Calculated properties

Formula  System  Theory  Remark  Ground-state partial charge on N from Bader analysis [e]  Final-state partial charge on N from Bader analysis, including the charge of the core hole [e]  Core-hole-induced increase in the adsorbate's Bader electron count (overestimates CT)
(0001)-oriented β-Si3N4 with surface concentrations of 6.0 × 10¹⁴ NH2/cm² and 6.0 × 10¹⁴ NH/cm²  N atom (in C6H20N4Ta; bonded to 2 H and Ta; accepting an H bond from N) of the adsorbed product of the step N-Ta(NMe2)4* + NH3 → N-Ta(NH2)(NMe2)3* + HNMe2 (earlier: Ta(NMe2)5 binds at N-H and loses NMe2 as HNMe2), coverage = 0.67/nm2  r2SCAN on r2SCAN+rVV10 geometries  the product may have lower forms  -1.34  -1.25  0.15
hydroxylated α-cristobalite SiO2(101) (single silanols, 4.9 OH/nm²)  N atom (in Cl2H3HfN2; bonded to H, N and Hf; accepting an H bond from O) of the adsorbed product of the step O-HfCl3* + N2H4 → O-HfCl2(NHNH2)* + HCl (earlier: HfCl4 binds at O-H and loses Cl as HCl), coverage = 0.61/nm2  r2SCAN on r2SCAN+rVV10 geometries  the product may have lower forms  -0.92  -0.89  0.16